Calculated properties

| crystal | space group | case | theory | remark | result |
|---|---|---|---|---|---|
| amorphous Ga-Zn oxide (Ga:Zn = 5:1) | - | Ga atom (with a share of the trapped electrons; neighbours O at 1.80, 1.90 and 1.96 Å; nearest metal Ga at 2.35 Å; 1.77 Å from the defect) at an O vacancy holding one H (charge -1; as H on metal; the missing O was bonded to 3 Ga; nearest metals Ga at 1.8 Å, Ga at 1.8 Å, Ga at 1.9 Å, Zn at 3.6 Å and Ga at 3.6 Å) | LAK on r²SCAN geometries | such values missed their lab check; a learned potential made the glass; metals trap two of the electrons | C_Q (e²qQ/h) of ⁷¹Ga -28.3 MHz; electric field gradient asymmetry parameter 0.59 |
| bixbyite Y₂O₃ | - | vacancy–N defect pair (V(Y)–N(O)), charge +1, spin 1/2, on the Y site with 6 O at a mean 2.28 Å, about C1 symmetry, nucleus: Y with 6 O at 2.22 to 2.44 Å and 1 N at 2.94 Å, 2.94 Å from the atom with the most spin | PBEsol on HSE06 geometries | - | atomic spin population (Voronoi partitioning) 0.012 electrons |
| shorted metal-ferroelectric-metal structure of Pca2_1 Hf₀.₅Zr₀.₅O₂(001) with Cu(111) as top and bottom electrodes | - | 8 cation planes thick, ordered alloy, fcc Cu strained to fit the film, abrupt single-domain model, polarization counted from cubic fluorite, polarized from bottom to top, with one O moved from the film's outermost layer into the electrode at the bottom interface, one per 79 Å², neutral cell | r²SCAN+rVV10 | this method missed its lab check; the moved atom left the layer that it was put in; includes the electrode's rearranging | film-to-electrode O transfer energy ΔE 0.44 eV |
| α-Al₂O₃ (0001) (hydroxylated, bridging OH: 15.3 nm⁻²) | - | C atom (in C10H14IrO4; bonded to H and 2 C; C-C 1.40 to 1.42 Å) of the adsorbed product of the step O-H* + Ir(acac)3 → O-Ir(acac)2* + Hacac, 0.73 nm⁻² coverage | r²SCAN on r²SCAN+rVV10 geometries | the product may have lower forms | Bader atomic charge q(C) in the electronic ground state -0.03 e; Q_Bader of C (final state, incl. core-hole charge) -1.27 e; change in adsorbate Bader electron population from the ground state to the core-hole state (overestimates electron transfer) 0.16 |
| ZnTe | F-43m | interstitial H, net spin 1 μB at charge 0 and 0 μB at charge -1 | DD-r²SCAN | one charge is never the lowest (negative U); one vibration describes it poorly; such values missed their lab check | effective mode energy in charge state 0, one-dimensional 0/-1 configuration coordinate 17 meV; S (q = -1, from the q = 0 geometry) 84; effective mode energy in charge state -1, one-dimensional 0/-1 configuration coordinate 21 meV |
| amorphous GeSe | - | reaction Ge-Se + CH3OH → Ge-OCH3 + H-Se of one molecule with one Ge-Se bond, at one 2.42 Å bond picked as typical, with the attacked Ge bonded to 3 Se and 1 Ge, and the leaving Se to 2 Ge at an angle of 93° to the bond, in the product | r²SCAN+rVV10 | a learned potential made the glass; other bonds change too | distance between the attacked Ge and the leaving Se 3.65 Å; distance of the molecule's oxygen atom from the attacked germanium atom 1.82 Å; separation of the migrating hydrogen from the molecule-derived oxygen 4.10 Å; Se(leaving)–H(transferred) distance 1.49 Å |
| amorphous In-Ga oxide (In:Ga = 1:1) | - | O atom (neighbours Ga at 1.96 Å (which has 5 O), In at 2.11 Å (6 O), In at 2.19 Å (6 O), In at 2.27 Å (5 O); 2.09 Å from the defect) at an O vacancy (charge 0; the missing O was bonded to 2 In and 2 Ga; nearest metals Ga at 1.3 Å, In at 1.9 Å, In at 2.2 Å, Ga at 2.6 Å and Ga at 3.6 Å), 1 eV broadening, energy scale calibrated to ZnO's measured peak | LAK with a full core hole on r²SCAN geometries | such values missed their lab check; a learned potential made the glass | oxygen K-edge photoabsorption onset (defined by σ reaching 0.25 Mb) 531.30 eV; spectral centroid E_c of the oxygen K-edge absorption in the range 528 to 548 eV 538.60 eV; position of the 1st of 3 absorption peaks at the O K edge 532.9 eV; absorption peak position E_peak at the O K edge (peak 2 of 3) 536.7 eV; energy position of peak 3 of 3 in the O K-edge absorption spectrum 542.0 eV |
| baddeleyite (ZrO₂) | - | Y–Ta defect pair (Y(Zr)–Ta(Zr)), charge +1, spin 1/2, about C1 symmetry, nucleus: O with 3 Zr at 2.03 to 2.18 Å, 2.77 Å from the atom with the most spin | hybrid DFT (HSE06) | - | isotropic part of the ¹⁷O hyperfine tensor -9.61 MHz; anisotropic part b of the ¹⁷O hyperfine interaction (A∥ = a_iso + 2b) -9.56 MHz; e²qQ/h for ¹⁷O -1.32 MHz; asymmetry parameter η 0.76; atomic spin population (Voronoi partitioning) 0.055 electrons; PAW-sphere s spin population of the atom 0.002 electrons |
| strained Si₀.₂₅Ge₀.₇₅(001)-(2×1):H, lattice-matched in plane to Si (−3.0%), with the reaction site excluded from the H coverage | - | reaction Ge2H6(g) → GeH3* + GeH3* (dissociative adsorption) at the two atoms of one dimer (bare Si and bare Si), in-plane supercell area 2.36 nm² | HSE06-D3(BJ)//r²SCAN+rVV10 | r2SCAN+rVV10 missed its lab check on barriers; a lower path may exist; one random arrangement of the alloy | ΔE‡ (from the adsorbed state) 0.55 eV; saddle-point energy relative to the separated reactants -0.21 eV; reverse activation energy 2.65 eV; energetic span of the reaction path (largest rise from any state to a later one) 0.55 eV |
| reaction H2O* → OH* + H* on Si-terminated IrSi(011) (axes b < a < c) precovered with 5.1 OH per nm² | - | slab cell with a surface area of 1.57 nm² | RPBE//rev-vdW-DF2 | - | activation energy (E_a) relative to the adsorbed reactant state 1.14 eV; apparent activation energy relative to the gas-phase reactant 0.95 eV |
| a free-standing (10-10) film of 9 cation layers cut from α (corundum, R-3c) Ga2O3 | - | indexed on a 5.0 × 5.0 × 13.4 Å cell, bare | r²SCAN+rVV10 | not checked against measurements | mean interplanar spacing of cation planes 1 and 2 over both film surfaces, indexed from each surface inwards 1.126 Å; mean interplanar spacing of cation planes 2 and 3 over both film surfaces, indexed from each surface inwards 1.634 Å; mean interplanar spacing of cation planes 3 and 4 over both film surfaces, indexed from each surface inwards 1.375 Å; mean interplanar spacing of cation planes 4 and 5 over both film surfaces, indexed from each surface inwards 1.458 Å |
| AlCl₃* + NiCl₂* → AlCl₄* + NiCl* on NiAl(100) (Al termination) | - | - | rev-vdW-DF2 | this method missed its lab check; close to its periodic image, so may depend on the cell's size | activation energy relative to the separately adsorbed reactants 0.77 eV |
| uncoated rutile-phase GeO₂(110) | - | ordered monolayer of the phosphonic acid C18H39O3P (R-PO(OH)2 → RPO3H* + H*, R = octadecyl, H* on a surface anion), surface density 4.2 molecules per nm², 3 in each cell | rev-vdW-DF2 | this kind of calculation missed its lab check; sensitive to the slab's thickness; such changes were mostly too negative; not every molecule is bonded to the surface; protons moved, so the layer isn't quite the equation's product | work function change upon coating (vacuum level shift, no band bending) -2.70 eV |
| m-HfO₂ | - | Ti–Lu defect pair (Ti(Hf)–Lu(Hf)), charge +2, spin 3/2, about C1 symmetry, nucleus: Ti with 7 O at 1.83 to 2.21 Å, part of the defect, 2.12 Å from the atom with the most spin | r²SCAN on HSE06 geometries | transition-metal guests' couplings missed their lab check; much of the isotropic part may be the PAW potential's error; the orbital term is left out, and may be large; in a test radical the isotropic part was over 25% off the all-electron value | isotropic hyperfine parameter a for ⁴⁷Ti 3.03 MHz |
| amorphous In-Zn-O with In:Zn = 1:3 | - | metal with a share of the trapped electrons at an O vacancy (charge 0) | DFT (r2SCAN) | such values missed their lab check, which had only other elements; a learned potential made the glass; most sites may ionize in a larger cell; some sites include a lasting rearrangement of the glass | 23-site mean of the magnitude of C_Q = eQV_zz/h for In-115 where the atom in question is In 208 MHz; magnitude of the ¹¹⁵In NQCC C_Q, lowest of 23 In-occupied sites 109 MHz; maximum magnitude of the ¹¹⁵In quadrupolar coupling constant C_Q over 23 In sites 295 MHz; 1σ variation over 23 In sites in the unsigned ¹¹⁵In NMR quadrupolar coupling C_Q 51 MHz; absolute value of C_Q(¹¹⁵In), averaged over the 3 sites with 3-fold oxygen coordination 262 MHz; absolute value of C_Q(¹¹⁵In), averaged over the 15 sites with 4-fold oxygen coordination 196 MHz |
| W | Im-3m | solute Si on the (110) surface, unreconstructed, with the step along [1-11], on the vicinal (5 4 -1) surface with terraces 11.6 Å wide, one Si per 8.2 Å of step | DFT (PBEsol) | the same calculation in r2SCAN+rVV10 missed its lab check | energetic preference for the best step site over the best terrace site (positive for accumulation at steps) 0.39 eV; ΔE_step per unit step length (Si, terrace → step) -48 meV/Å; dilute-limit Boltzmann estimate of log10(best step site occupancy/best terrace site occupancy) at 25 °C 6.6; dilute-limit Boltzmann estimate of log10(best step site occupancy/best terrace site occupancy) at 200 °C 4.2; dilute-limit Boltzmann estimate of log10(best step site occupancy/best terrace site occupancy) at 400 °C 2.9 |
| OH⁻ attack on cluster-modeled low-k organosilicate (Si(OH)₃-CH₃) in water with Si-C bond rupture | - | 1 M etchant, 2 more waters treated explicitly, associative channel | ωB97M-V/SMD//B3LYP-D4 | this method missed its lab check; B3LYP-D4 and ωB97M-V disagree, so the saddle may be misplaced | effective activation Gibbs energy at 25 °C (maximum rise above the lowest preceding minimum, reactants included) 122.5 kJ mol⁻¹; lg(k/s⁻¹) per bond from Eyring theory at 25 °C and c(etchant) = 1 mol/L -8.7; log k_2 (Eyring, per bond, k_2 in M⁻¹ s⁻¹, 25 °C, infinite dilution) -7.1 |
| a-In–Ga–Zn–O with cation ratio In:Ga:Zn = 2:1:3 | - | O atom (bonded to 1 In, 1 Ga and 1 Zn; 3.99 Å from the defect) at an O vacancy holding two H (charge +2; as one H on metal and a hydroxyl; the missing O was bonded to 2 In and 2 Zn; nearest metals In at 2.1 Å, In at 2.2 Å, Zn at 2.6 Å, Zn at 3.1 Å and Zn at 3.2 Å) | DFT (r2SCAN) | not checked against measurements; a learned potential made the glass; without the cell's charged background, about 0.2 eV higher per unit of positive charge; with the core hole its sign may differ | O 1s binding energy shift without final-state effects, relative to the O average in the defect-free film 0.28 eV; initial-state O 1s core-level binding energy shift relative to the same atom in the defect-free structure 0.06 eV |
| amorphous In-Ga-Zn oxide (In:Ga:Zn = 3:2:1) | - | O atom (bonded to 3 In and 1 Zn; 2.62 Å from the defect) at interstitial H (charge +1; as a hydroxyl; nearest metals Ga at 2.2 Å, Ga at 2.4 Å, Zn at 2.5 Å, In at 3.0 Å and In at 3.0 Å) | DFT (r2SCAN) | not checked against measurements; a learned potential made the glass; without the cell's charged background, about 0.2 eV higher per unit of positive charge; with the core hole its sign may differ | O 1s binding energy shift without final-state effects, relative to the O average in the defect-free film 0.23 eV; initial-state O 1s core-level binding energy shift relative to the same atom in the defect-free structure -0.10 eV |
| transfer of one iodine atom from CH₃CH₂I* to the surface, leaving C₂H₅*, on Ir(111) initially covered with 1.9 EtCp groups/nm² | - | slab cell with a surface area of 1.61 nm² | RPBE//rev-vdW-DF2 | not checked against measurements | ΔE_rxn (species adsorbed separately) -0.84 eV |
| Ag/Nb(110) (single adatom) | - | - | transition-state theory on RPBE with r²SCAN+rVV10's prefactor | the same calculation in r2SCAN+rVV10 missed its lab check on barriers | k_hop per path along the easiest direction (T = 25 °C) 4.1e+08 s⁻¹; k_hop per path along the easiest direction (T = 100 °C) 2e+09 s⁻¹; k_hop per path along the easiest direction (T = 250 °C) 1.2e+10 s⁻¹; k_hop per path along the easiest direction (T = 400 °C) 3.1e+10 s⁻¹ |
| silicon-rich a-SiN:H ([H] = 13 at.%, cell composition Si₅₂N₅₆H₁₆) | - | reaction Si-Si + NH3 → Si-NH2 + H-Si of one molecule with one Si-Si bond, at one 2.37 Å bond picked as typical, with the attacked Si bonded to 2 N and 2 Si, and the leaving Si to 1 H, 2 N and 1 Si at angles of 100°, 114° and 119° to the bond | r²SCAN on r²SCAN+rVV10 geometries | the same calculation in r2SCAN+rVV10 missed its lab check on reaction energies; the glass is a bond-switching model; other bonds change too | reaction energy relative to the gas-phase molecule and the pristine glass (negative = exothermic) 0.93 eV |
| amorphous In₂O₃ (a-In₂O₃) | - | In atom (bonded to 6 O at 2.06 to 2.33 Å), quenched sample no. 5, free of defects | LAK on r²SCAN geometries | such values missed their lab check, which had only other elements; a learned potential made the glass | nuclear quadrupole interaction constant C_Q(¹¹⁵In) -183 MHz |
| amorphous In-Ga-Zn oxide (In:Ga:Zn = 1:4:1) | - | O atom (bonded to 1 In, 2 Ga and 1 Zn; 3.02 Å from the defect) at interstitial H (charge -1; as a hydroxyl; nearest metals Ga at 2.3 Å, Ga at 2.5 Å, Ga at 2.5 Å, Ga at 2.6 Å and Ga at 2.7 Å) | DFT (r2SCAN) | not checked against measurements; a learned potential made the glass; it may ionize in a larger cell; metals trap two of the electrons, and in HSE06 such forms are almost never as stable as charge +1; without the cell's charged background, about 0.2 eV higher per unit of positive charge; with the core hole its sign may differ | O 1s binding energy shift without final-state effects, relative to the O average in the defect-free film 0.46 eV; initial-state O 1s core-level binding energy shift relative to the same atom in the defect-free structure -0.01 eV |
| gaseous Ga(OEt)3 | - | name: triethoxogallium | binary-encounter-Bethe (BEB) theory on G0W0 levels//ωB97X-D3(BJ) | not checked against measurements | total cross section for ionization by electron impact at 12 eV 0.605 Å²; total cross section for ionization by electron impact at 15 eV 2.70 Å²; total cross section for ionization by electron impact at 20 eV 8.05 Å²; total cross section for ionization by electron impact at 30 eV 16.2 Å²; total cross section for ionization by electron impact at 50 eV 23.5 Å²; total cross section for ionization by electron impact at 70 eV 25.4 Å² |
| polar orthorhombic HfO₂ (space group Pca2_1) with 6.25% of the cations replaced by Mg and 6.25% by Mo | - | stress-free, one Hf₂₈Mg₂Mo₂O₆₄ SQS, homogeneous ferroelectric reversal along the tetragonal-mediated path | r²SCAN+rVV10 | this method missed its lab check; the tetragonal structure is distorted; real films switch at far lower fields | intrinsic coercive field from max. dE/dP along the path, forward switching 13.5 MV/cm; intrinsic coercive field for backward switching, from the steepest slope of the energy path 13.9 MV/cm |
| Pd4 supported on trimethylsilylated α-cristobalite SiO₂(101) with OSiMe3 and OH surface densities of 2.4 and 2.4 nm⁻², respectively | - | most stable structure located, not reacted with the substrate | DFT (PBEsol) | the same calculation in r2SCAN+rVV10 missed its lab check; may include a change of the surface itself; an atom lies within the surface; rests on an intact structure that is metastable against reacting with the surface | energy per atom to break the cluster up completely into isolated adatoms on the surface 0.39 eV; binding energy of one atom to the rest of the adsorbed cluster, relative to an isolated adatom (positive if bound) 1.02 eV; splitting energy into 2-atom + 2-atom adsorbed clusters 1.08 eV |
| BN | - | primary B recoil, hexagonal BN structure, atom with 3 N neighbours, 192 atoms at 0 K, lattice from r2SCAN+rVV10, recoil direction [-1 0.31 0.69 0.57] (47° from a bond), passing 0.8 Å from the N atom 4.0 Å along the path, one run with a 42.8 eV recoil | r²SCAN molecular dynamics | - | PKA displacement magnitude Δr(t = 22.73 fs) 3.22 Å; PKA displacement magnitude Δr(t = 34.48 fs) 3.33 Å; PKA displacement magnitude Δr(t = 50.63 fs) 3.62 Å; PKA displacement magnitude Δr(t = 77.72 fs) 4.14 Å; PKA displacement magnitude Δr(t = 113.78 fs) 4.57 Å; PKA displacement magnitude Δr(t = 172.07 fs) 4.08 Å |
| amorphous In-Ga oxide (In:Ga = 1:5) | - | Ga atom (bonded to 5 O at 1.87 to 2.13 Å), defect-free, quenched sample 3 | r²SCAN with semicore states | such values missed their lab check; a learned potential made the glass | C_Q (e²qQ/h) of ⁷¹Ga -19.0 MHz |
| elementary step CH₃CH₂OH* ⟶ CH₃CHOH* + H* on a Ru(0001) surface precovered with trimethylenemethane, C(CH2)3, at 2.9 nm⁻² | - | 1.02 nm² cell, tmm: trimethylenemethane | harmonic transition-state theory on r²SCAN+rVV10//rev-vdW-DF2 | the same calculation in rev-vdW-DF2 missed its lab check on clean surfaces' barriers | log10 of the forward rate constant in s⁻¹ at 200 °C 0.2; log10 of the forward rate constant in s⁻¹ at 300 °C 2.0; log10 of the forward rate constant in s⁻¹ at 400 °C 3.3; 300 °C reverse rate constant per site at unit coverages, log10(k/s⁻¹) 5.3; log10 of the reactive uptake coefficient at 300 °C, excluding site blocking by the layer -10.5 |
| bare anatase TiO2(101) | - | O atom (bonded to H and C, and to Ti of the surface) of intact adsorbed EtOH, coverage 0.86 per nm² | r²SCAN ΔSCF on r²SCAN+rVV10 geometries | - | BE(O 1s) relative to E_vac of the surface prior to adsorption (single-line experimental calibration) 538.86 eV; binding energy offset of the oxygen 1s photoemission peak from the substrate's own peak 3.27 eV; initial-state contribution to the substrate-referenced oxygen 1s binding-energy shift 1.24 eV; final-state term of ΔE_B(O 1s) relative to the substrate peak 2.03 eV |
| BaZrO₃ in the perovskite structure with 1 Al and 1 F substituting for Zr and O, respectively, per 8 f.u. | - | stress-free P4 cell, most stable ordering found, pseudocubic frame with a ≤ b ≤ c, single-domain state at 0 K, strain held fixed | DFT-LDA | not checked against measurements; its symmetry isn't settled | large-signal ε_r (E ∥ c, ±1 MV/cm) 44.1; field-induced polarization at 1 MV/cm along c (stiffer field polarity) 3.79 μC/cm2; stored energy density at 1 MV/cm along c (stiffer field polarity) 1.88 J/cm³; field-induced polarization at 1 MV/cm along c (softer field polarity) 3.84 μC/cm2; energy storage density at 1 MV/cm in the softer direction along the c axis 1.92 J/cm³ |